With HSE06 on r2SCAN geometries, we obtain for an O atom (bonded to 1 Ga and 2 Zn; 3.21 Å from the defect) at interstitial H (charge -1; as H on metal; nearest metals Ga at 1.6 Å, In at 2.2 Å, Zn at 2.6 Å, Zn at 2.7 Å and Ga at 3.6 Å) in amorphous In-Ga-Zn oxide (In:Ga:Zn = 1:1:2) (remark: such values missed their lab check; a learned potential made the glass; usually not the lowest form at this charge; includes a lasting rearrangement of the glass) a quadrupole coupling C_Q of ¹⁷O of 4.76 MHz.

With r2SCAN, we obtain for an O atom (bonded to 4 In at 2.10 to 2.46 Å) in a-In-Ga-O (cation ratio In:Ga = 3:1) (non-defective cell, melt-quench realization 5) (remark: such values missed their lab check; a learned potential made the glass) a quadrupole coupling C_Q of ¹⁷O of -2.13 MHz and a field-gradient asymmetry η of 0.58.

Calculations on an O atom (bonded to 1 In and 2 Ga; to 1 In and 3 Ga without the defect; 2.88 Å from the defect) at interstitial H (charge +1; as a hydroxyl; nearest metals Ga at 2.5 Å, In at 2.6 Å, Ga at 2.6 Å, Ga at 2.7 Å and In at 2.8 Å) in amorphous In-Ga oxide (In:Ga = 1:5) with LAK on r2SCAN geometries (remark: such values missed their lab check; a learned potential made the glass) yield a quadrupole coupling C_Q of ¹⁷O of 3.42 MHz.

With r2SCAN, we obtain for an O atom (bonded to 1 Ga and 3 Zn at 1.89 to 2.12 Å) in amorphous oxide with a metal composition of In:Ga:Zn = 1:3:6 (non-defective cell, melt-quench realization 8) (remark: such values missed their lab check; a learned potential made the glass; the sign means little, as η is near 1) a quadrupole coupling C_Q of ¹⁷O of 3.54 MHz and a field-gradient asymmetry η of 0.90.

Calculations on an O atom (bonded to 1 In and 2 Ga; 3.23 Å from the defect) at an O vacancy (charge 0; the missing O was bonded to 2 In and 2 Zn; nearest metals In at 1.8 Å, In at 1.9 Å, Zn at 2.0 Å, Zn at 2.6 Å and Ga at 3.7 Å) in amorphous oxide with a metal composition of In:Ga:Zn = 5:1:6 with r2SCAN (remark: such values missed their lab check; a learned potential made the glass) yield a quadrupole coupling C_Q of ¹⁷O of 4.06 MHz and a field-gradient asymmetry η of 0.34.

Calculations on an O atom (bonded to 3 Ga; 3.04 Å from the defect) at an O vacancy (charge +2; the missing O was bonded to 3 Ga; nearest metals Ga at 2.0 Å, Ga at 2.5 Å, Ga at 3.1 Å, Ga at 3.5 Å and Ga at 3.5 Å) in a-Ga-Zn-O (cation ratio Ga:Zn = 2:1) with LAK on r2SCAN geometries (remark: such values missed their lab check; a learned potential made the glass) yield a quadrupole coupling C_Q of ¹⁷O of 5.88 MHz.

With HSE06 on r2SCAN geometries, we obtain for an O atom (bonded to 2 Ga and 1 Zn; 2.90 Å from the defect) at an O vacancy holding one H (charge +1; as H on metal; the missing O was bonded to 2 Ga and 1 Zn; nearest metals Ga at 1.8 Å, Zn at 2.1 Å, Ga at 2.8 Å, Zn at 2.9 Å and Ga at 3.2 Å) in amorphous Ga-Zn oxide (Ga:Zn = 1:1) (remark: such values missed their lab check; a learned potential made the glass) a quadrupole coupling C_Q of ¹⁷O of 6.05 MHz.

Calculations on an O atom (bonded to 3 In; 3.61 Å from the defect) at interstitial H (charge +1; as a hydroxyl; nearest metals Zn at 2.3 Å, In at 2.6 Å, In at 2.7 Å, In at 2.8 Å and In at 3.0 Å) in amorphous In-Zn oxide (In:Zn = 2:1) with LAK on r2SCAN geometries (remark: such values missed their lab check; a learned potential made the glass) yield a quadrupole coupling C_Q of ¹⁷O of 4.40 MHz.

Calculations on an O atom (bonded to 1 In and 2 Ga at 1.90 to 2.13 Å) in a-In-Ga-O (cation ratio In:Ga = 1:1) (non-defective cell, melt-quench realization 5) with HSE06 on r2SCAN geometries (remark: such values missed their lab check; a learned potential made the glass) yield a quadrupole coupling C_Q of ¹⁷O of 4.09 MHz.

Calculations on an O atom (bonded to 3 Ga; 3.33 Å from the defect) at an O vacancy (charge +2; the missing O was bonded to 2 In, 1 Ga and 1 Zn; nearest metals In at 2.3 Å, In at 2.3 Å, Ga at 2.3 Å, Zn at 2.4 Å and Ga at 3.6 Å) in amorphous oxide with a metal composition of In:Ga:Zn = 3:2:1 with HSE06 on r2SCAN geometries (remark: such values missed their lab check; a learned potential made the glass; includes a lasting rearrangement of the glass) yield a quadrupole coupling C_Q of ¹⁷O of 5.07 MHz.

Calculations on an O atom (bonded to 4 Zn; 2.93 Å from the defect) at an O vacancy holding two H (charge 0; as two H on metals; the missing O was bonded to 2 In and 2 Zn; nearest metals Zn at 1.9 Å, In at 2.2 Å, In at 2.5 Å, Zn at 2.7 Å and Zn at 3.6 Å) in a-In-Zn-O (cation ratio In:Zn = 1:5) with LAK on r2SCAN geometries (remark: such values missed their lab check; a learned potential made the glass) yield a quadrupole coupling C_Q of ¹⁷O of -1.64 MHz.

With LAK on r2SCAN geometries, we obtain for an O atom (bonded to 3 Ga; 2.90 Å from the defect) at interstitial H (charge -1; as H on metal; nearest metals Ga at 1.7 Å, Zn at 1.7 Å, Zn at 2.7 Å, Ga at 3.3 Å and Ga at 3.3 Å) in amorphous InGaZnO₄ (remark: such values missed their lab check; a learned potential made the glass; usually not the lowest form at this charge; includes a lasting rearrangement of the glass) a quadrupole coupling C_Q of ¹⁷O of 3.45 MHz.

Calculations on an O atom (bonded to 4 In at 2.06 to 2.35 Å) in amorphous In₂O₃ (non-defective cell, melt-quench realization 6) with r2SCAN (remark: such values missed their lab check; a learned potential made the glass) yield a quadrupole coupling C_Q of ¹⁷O of 2.20 MHz and a field-gradient asymmetry η of 0.18.

With r2SCAN, we obtain for an O atom (bonded to 2 In and 1 Ga; 2.91 Å from the defect) at an O vacancy (charge 0; the missing O was bonded to 1 In and 2 Ga; nearest metals In at 1.8 Å, Ga at 1.8 Å, Ga at 2.7 Å, Ga at 3.0 Å and In at 3.6 Å) in a-In-Ga-O (cation ratio In:Ga = 2:1) (remark: such values missed their lab check; a learned potential made the glass; the structure isn't a minimum in HSE06; it may ionize in a larger cell) a quadrupole coupling C_Q of ¹⁷O of -4.64 MHz and a field-gradient asymmetry η of 0.85.

With HSE06 on r2SCAN geometries, we obtain for an O atom (bonded to 2 In and 2 Zn; 3.40 Å from the defect) at an O vacancy (charge 0; the missing O was bonded to 1 In and 3 Zn; nearest metals In at 1.5 Å, Zn at 1.9 Å, Zn at 2.2 Å, Zn at 2.9 Å and Zn at 3.3 Å) in a-In-Zn-O (cation ratio In:Zn = 1:1) (remark: such values missed their lab check; a learned potential made the glass) a quadrupole coupling C_Q of ¹⁷O of 2.34 MHz.

Calculations on an O atom (bonded to 2 In and 1 Ga; 2.33 Å from the defect) at interstitial H (charge +1; as a hydroxyl; nearest metals Ga at 2.3 Å, Ga at 2.6 Å, In at 2.7 Å, Zn at 3.2 Å and In at 3.2 Å) in amorphous oxide with a metal composition of In:Ga:Zn = 4:1:1 with HSE06 on r2SCAN geometries (remark: such values missed their lab check; a learned potential made the glass) yield a quadrupole coupling C_Q of ¹⁷O of 4.14 MHz.

Calculations on an O atom (bonded to 1 Ga and 2 Zn; 2.37 Å from the defect) at interstitial H (charge +1; as a hydroxyl; nearest metals Zn at 2.3 Å, Ga at 2.4 Å, Zn at 2.5 Å, Ga at 2.6 Å and Zn at 3.1 Å) in amorphous In-Ga-Zn oxide (In:Ga:Zn = 1:1:4) with r2SCAN (remark: such values missed their lab check; a learned potential made the glass; includes a lasting rearrangement of the glass; the sign means little, as η is near 1) yield a quadrupole coupling C_Q of ¹⁷O of -4.14 MHz and a field-gradient asymmetry η of 0.96.

Calculations on an O atom (bonded to 3 Ga and 1 Zn at 1.94 to 2.09 Å) in amorphous oxide with a metal composition of In:Ga:Zn = 1:3:2 (non-defective cell, melt-quench realization 6) with HSE06 on r2SCAN geometries (remark: such values missed their lab check; a learned potential made the glass; the sign means little, as η is near 1) yield a quadrupole coupling C_Q of ¹⁷O of -2.60 MHz.

With LAK on r2SCAN geometries, we obtain for an O atom (bonded to 1 In and 3 Zn; 2.16 Å from the defect) at an O vacancy (charge +2; the missing O was bonded to 3 In and 1 Zn; nearest metals In at 2.2 Å, Zn at 2.4 Å, In at 2.4 Å, In at 2.5 Å and Zn at 2.8 Å) in amorphous oxide with a metal composition of In:Ga:Zn = 2:1:3 (remark: such values missed their lab check; a learned potential made the glass) a quadrupole coupling C_Q of ¹⁷O of 1.97 MHz.

With LAK on r2SCAN geometries, we obtain for an O atom (bonded to 2 Ga and 1 Zn; 2.88 Å from the defect) at an O vacancy (charge +2; the missing O was bonded to 1 In and 2 Ga; nearest metals In at 1.9 Å, Ga at 2.5 Å, Ga at 2.6 Å, Ga at 3.0 Å and Ga at 3.3 Å) in amorphous oxide with a metal composition of In:Ga:Zn = 2:3:1 (remark: such values missed their lab check; a learned potential made the glass) a quadrupole coupling C_Q of ¹⁷O of 4.71 MHz.

Calculations on an O atom (bonded to 1 In, 1 Ga and 1 Zn; 2.99 Å from the defect) at an O vacancy holding one H (charge -1; as H on metal; the missing O was bonded to 1 Ga and 3 Zn; nearest metals Zn at 1.7 Å, Ga at 2.1 Å, Zn at 2.5 Å, Zn at 2.8 Å and In at 2.8 Å) in amorphous oxide with a metal composition of In:Ga:Zn = 2:1:2 with r2SCAN (remark: such values missed their lab check; a learned potential made the glass; it may ionize in a larger cell; metals trap two of the electrons, and in HSE06 such forms are almost never as stable as charge +1) yield a quadrupole coupling C_Q of ¹⁷O of 5.58 MHz and a field-gradient asymmetry η of 0.28.

With LAK on r2SCAN geometries, we obtain for an O atom (bonded to 2 Ga and 1 Zn; 3.24 Å from the defect) at an O vacancy holding one H (charge -1; as H on metal; the missing O was bonded to 3 Ga; nearest metals Ga at 1.6 Å, Ga at 2.1 Å, Ga at 2.2 Å, Zn at 3.2 Å and Ga at 3.6 Å) in a-Ga-Zn-O (cation ratio Ga:Zn = 5:1) (remark: such values missed their lab check; a learned potential made the glass; metals trap two of the electrons) a quadrupole coupling C_Q of ¹⁷O of 5.49 MHz.

Calculations on an O atom (bonded to 2 Ga and 1 Zn; 3.84 Å from the defect) at an O vacancy (charge +2; the missing O was bonded to 2 In, 1 Ga and 1 Zn; nearest metals Ga at 2.1 Å, In at 2.3 Å, Zn at 2.6 Å, In at 3.1 Å and Zn at 3.3 Å) in amorphous oxide with a metal composition of In:Ga:Zn = 1:2:1 with HSE06 on r2SCAN geometries (remark: such values missed their lab check; a learned potential made the glass; the sign means little, as η is near 1) yield a quadrupole coupling C_Q of ¹⁷O of -5.01 MHz.

Calculations on an O atom (bonded to 3 In and 1 Zn at 1.97 to 2.34 Å) in amorphous oxide with a metal composition of In:Ga:Zn = 10:1:1 (non-defective cell, melt-quench realization 6) with r2SCAN (remark: such values missed their lab check; a learned potential made the glass; the sign means little, as η is near 1) yield a quadrupole coupling C_Q of ¹⁷O of -1.74 MHz and a field-gradient asymmetry η of 0.94.